First-principles data

MS1 run on magnesium vanadium oxide Mg2V2O7 in C2/m, (110) face, 10.1 Å thick film finished: valence band maximum below the vacuum level = 7.68 eV
MS1 run on NaCN4H3O in Pmma, 2D sheet, 1-layer slab finished: valence band maximum below the vacuum level = 6.55 eV
DFT (PBEsol) run on ordered PbS0.75Se0.25 in P2_1/m, (010) face, 4.2 Å thick film finished: valence band maximum below the vacuum level = 4.84 eV
DFT (PBEsol) run on beta-PbO2 in P4_2/mnm, (001) face, 6.8 Å thick film finished: valence band maximum below the vacuum level = 6.84 eV
r2SCAN+D3(BJ)-ATM run on beta-BaZrF6, (110) face, 12.6 Å thick film finished: valence band maximum below the vacuum level = 8.83 eV
HSEsol run on cadmium selenide CdSe in P4_2/mnm, (001) face, 6.5 Å thick film finished: valence band maximum below the vacuum level = 6.10 eV [experiment: CdSe (wurtzite, P63mc): ionisation energy 6.62 eV (photothreshold)]
HSE06+D3(BJ) run on TiSn2Pt2Se10 in C2/m, sheet, 1 layer finished: valence band maximum below the vacuum level = 6.10 eV
HSEsol run on Ga3Al2NP4, (010)-oriented film, thickness: approx. 8 Å, indexing: ordered cell, substitution: Sb for outermost P finished: valence band maximum below the vacuum level = 5.28 eV
DFT (PBEsol) run on scandium bismuth oxide ScBi3O6 in P2_1/c, (010) face, 12.3 Å thick film (remark: doubtful: the cell isn't fully relaxed) finished: valence band maximum below the vacuum level = 5.38 eV
DFT (r2SCAN) run on sodium manganese chloride NaMnCl3 in R-3, (0001) face, 12.3 Å thick film finished: valence band maximum below the vacuum level = 7.09 eV
optB88-vdW run on Ag2SiTe3 in P2_1/c, (010) face, 7.3 Å thick film finished: valence band maximum below the vacuum level = 5.17 eV
LAK run on CdMn2Br6 in P-31m, sheet, 2 layers finished: valence band maximum below the vacuum level = 6.70 eV
LDA+SOC run on SbSe2 in C2/m, 2D sheet, 1-layer slab finished: valence band maximum below the vacuum level = 5.25 eV
hybrid DFT (HSE06) run on HfSTe, tin atom occupying a hafnium lattice site (12-fold site) in a sheet, substituted fraction x = 1/12 (remark: doubtful) finished: valence band maximum below the vacuum level = 5.21 eV
mTASK run on GaAlAsSb in Pmm2, (100) surface, 10.5 Å film finished: valence band maximum below the vacuum level = 4.81 eV
DFT (PBEsol) run on cadmium tin selenide Cd3SnSe4 in I-42m, (100) face, 12.5 Å thick film finished: valence band maximum below the vacuum level = 5.26 eV